DFT results

| compound | system | theory | remark | BE(Mo 3d5/2) relative to the Fermi edge with single-line experimental calibration [eV] | Mo 3d5/2 binding energy shift relative to the substrate peak [eV] |
|---|---|---|---|---|---|
| bare Mo(110) | surface Mo atom (bonded to 10 Mo, and to C of the adsorbate; level with the adsorbate-free surface's top heavy atom) beside intact adsorbed benzaldehyde, coverage 0.89 per nm² | RPBE ΔSCF on r2SCAN+rVV10 geometries | its lab check passed, but had no case like this | 227.70 | -0.20 |